* orthorhombic MoReOs (space group Ama2): r²SCAN modulus of rigidity (G) 130 GPa, E 347 GPa
* rock-salt ScP: r²SCAN modulus of rigidity (G) 70 GPa, E 171 GPa
* hexagonal Gd2FeCoI (space group P63/mmc): r²SCAN modulus of rigidity (G) 24.5 GPa, E 63 GPa
* orthorhombic ScAlC (space group Cmcm): r²SCAN modulus of rigidity (G) 99 GPa, E 234 GPa
* beta′-AgZn (space group Pm-3m): r²SCAN modulus of rigidity (G) 26 GPa, E 73 GPa
* trigonal MgSb2O6 (space group P-31m): r2SCAN+rVV10 modulus of rigidity (G) 38 GPa, E 95 GPa
* ScPtAl2 (space group Cmcm): r²SCAN modulus of rigidity (G) 65 GPa, E 165 GPa
* WMo2Si6 (space group I4/mmm): r²SCAN modulus of rigidity (G) 200.5 GPa, E 463 GPa